{"compound": "magnesium-doped Hf0.5Zr0.5O2 in the polar Pca2_1 phase, Mg on 3.12% of cation sites with compensating V_O on 1.56% of O sites", "system": "(111) film, +2% biaxial strain, Zr16Hf15MgO63 SQS cell, single domain, axis 1 = long axis, axis 3 ∥ P (fluorite reference)", "method": "r2SCAN", "remark": "not checked against measurements", "stiffness tensor element c44 [GPa]": 75, "stiffness tensor element c55 [GPa]": 55, "stiffness tensor element c66 [GPa]": 97}
{"compound": "Pca2₁ ZrO2 with 3.12% Sc on cation sites and 1.56% F on anion sites", "system": "at zero stress, single quasirandom Zr31ScO63F supercell without domain walls, tensor axes: 1 long axis, 3 along P (P = 0 in fluorite)", "method": "PBEsol", "remark": "not checked against measurements", "stiffness tensor element c44 [GPa]": 81, "stiffness tensor element c55 [GPa]": 84, "stiffness tensor element c66 [GPa]": 119}
{"compound": "Si-doped polar orthorhombic (Pca2_1) Hf0.5Zr0.5O2 with Si on 3.12% of the cation sites and uncompensated vacancies on 1.56% of the O sites", "system": "at zero stress, single quasirandom Zr16Hf15SiO63 supercell without domain walls, tensor axes: 1 long axis, 3 along P (P = 0 in fluorite)", "method": "r2SCAN", "remark": "not checked against measurements", "stiffness tensor element c44 [GPa]": 85, "stiffness tensor element c55 [GPa]": 82, "stiffness tensor element c66 [GPa]": 115}
{"compound": "magnesium-doped Hf0.5Zr0.5O2 in the polar Pca2_1 phase, Mg on 9.38% of cation sites with compensating V_O on 4.69% of O sites", "system": "at zero stress, single quasirandom Zr15Hf14Mg3O61 supercell without domain walls, tensor axes: 1 long axis, 3 along P (P = 0 in fluorite)", "method": "PBEsol", "remark": "not checked against measurements", "stiffness tensor element c44 [GPa]": 60, "stiffness tensor element c55 [GPa]": 55, "stiffness tensor element c66 [GPa]": 83}
{"compound": "aluminum-doped HfO2 in the polar Pca2_1 phase, Al on 12.5% of cation sites with compensating V_O on 3.12% of O sites", "system": "at zero stress, single quasirandom Hf28Al4O62 supercell without domain walls, tensor axes: 1 long axis, 3 along P (P = 0 in fluorite)", "method": "LDA", "remark": "not checked against measurements; a more distorted form of the stress-free polar phase is lower", "stiffness tensor element c44 [GPa]": 83, "stiffness tensor element c55 [GPa]": 59, "stiffness tensor element c66 [GPa]": 107}
{"compound": "gallium-doped Hf0.5Zr0.5O2 in the polar Pca2_1 phase, Ga on 12.5% of cation sites with compensating V_O on 3.12% of O sites", "system": "(111) film, +2% biaxial strain, Hf14Zr14Ga4O62 SQS cell, single domain, axis 1 = long axis, axis 3 ∥ P (fluorite reference)", "method": "r²SCAN+rVV10", "remark": "not checked against measurements; the polar phase is strongly distorted", "stiffness tensor element c44 [GPa]": 60, "stiffness tensor element c55 [GPa]": 41, "stiffness tensor element c66 [GPa]": 61}
{"compound": "polar orthorhombic (Pca21) HfO2", "system": "(001) film, +1% biaxial strain, single domain, axis 1 = long axis, axis 3 ∥ P (fluorite reference)", "method": "r2SCAN", "remark": "not checked against measurements", "stiffness tensor element c44 [GPa]": 95, "stiffness tensor element c55 [GPa]": 84, "stiffness tensor element c66 [GPa]": 126}
{"compound": "polar orthorhombic (Pca21) ZrO2 with Sn on 3.12% of the cation sites and uncompensated vacancies on 1.56% of the O sites", "system": "stress-free, one quasi-random Zr31SnO63 cell, single domain, axis 1 the long one and 3 along the polarization as counted from fluorite", "method": "HSE06", "remark": "not checked against measurements", "stiffness tensor element c44 [GPa]": 84, "stiffness tensor element c55 [GPa]": 75, "stiffness tensor element c66 [GPa]": 111}
{"compound": "strontium-doped Hf0.75Zr0.25O2 in the polar Pca2_1 phase, Sr on 3.12% of cation sites with compensating V_O on 1.56% of O sites", "system": "at zero stress, single quasirandom Hf23Zr8SrO63 supercell without domain walls, tensor axes: 1 long axis, 3 along P (P = 0 in fluorite)", "method": "HSE06", "remark": "not checked against measurements", "stiffness tensor element c44 [GPa]": 92, "stiffness tensor element c55 [GPa]": 81, "stiffness tensor element c66 [GPa]": 119}
{"compound": "polar orthorhombic (Pca21) HfO2 with Lu on 3.12% of the cation sites and Nb on 3.12% of the cation sites", "system": "stress-free, one quasi-random Hf30LuNbO64 cell, single domain, axis 1 the long one and 3 along the polarization as counted from fluorite", "method": "LDA", "remark": "not checked against measurements", "stiffness tensor element c44 [GPa]": 95, "stiffness tensor element c55 [GPa]": 101, "stiffness tensor element c66 [GPa]": 143}
{"compound": "polar o-ZrO2 with 18.8% of the cations replaced by Sn", "system": "at zero stress, single quasirandom Zr26Sn6O64 supercell without domain walls, tensor axes: 1 long axis, 3 along P (P = 0 in fluorite)", "method": "LDA", "remark": "not checked against measurements", "stiffness tensor element c44 [GPa]": 84, "stiffness tensor element c55 [GPa]": 74, "stiffness tensor element c66 [GPa]": 120}
{"compound": "samarium-doped Hf0.5Zr0.5O2 in the polar Pca2_1 phase, Sm on 6.25% of cation sites with compensating V_O on 1.56% of O sites", "system": "at zero stress, single quasirandom Hf15Zr15Sm2O63 supercell without domain walls, tensor axes: 1 long axis, 3 along P (P = 0 in fluorite)", "method": "PBEsol", "remark": "not checked against measurements", "stiffness tensor element c44 [GPa]": 81, "stiffness tensor element c55 [GPa]": 76, "stiffness tensor element c66 [GPa]": 110}
{"compound": "polar o-HfO2 with 18.8% of the cations replaced by Sn", "system": "at zero stress, single quasirandom Hf26Sn6O64 supercell without domain walls, tensor axes: 1 long axis, 3 along P (P = 0 in fluorite)", "method": "HSE06", "remark": "not checked against measurements", "stiffness tensor element c44 [GPa]": 94, "stiffness tensor element c55 [GPa]": 43, "stiffness tensor element c66 [GPa]": 111}
{"compound": "polar orthorhombic (Pca21) ZrO2 with Sr on 6.25% of the cation sites and compensating vacancies on 3.12% of the O sites", "system": "(001) film at +2% biaxial strain, one quasi-random Zr30Sr2O62 cell, single domain, axis 1 the long one and 3 along the polarization as counted from fluorite", "method": "LDA", "remark": "not checked against measurements", "stiffness tensor element c44 [GPa]": 77, "stiffness tensor element c55 [GPa]": 65, "stiffness tensor element c66 [GPa]": 87}
{"compound": "beryllium-doped HfO2 in the polar Pca2_1 phase, Be on 6.25% of cation sites with compensating V_O on 3.12% of O sites", "system": "at zero stress, single quasirandom Hf30Be2O62 supercell without domain walls, tensor axes: 1 long axis, 3 along P (P = 0 in fluorite)", "method": "r²SCAN+rVV10", "remark": "not checked against measurements", "stiffness tensor element c44 [GPa]": 82, "stiffness tensor element c55 [GPa]": 74, "stiffness tensor element c66 [GPa]": 109}
{"compound": "manganese-doped Hf0.5Zr0.5O2 in the polar Pca2_1 phase, Mn on 6.25% of cation sites with compensating V_O on 3.12% of O sites", "system": "at zero stress, single quasirandom Hf15Zr15Mn2O62 supercell without domain walls, tensor axes: 1 long axis, 3 along P (P = 0 in fluorite)", "method": "PBEsol", "remark": "not checked against measurements", "stiffness tensor element c44 [GPa]": 73, "stiffness tensor element c55 [GPa]": 72, "stiffness tensor element c66 [GPa]": 105}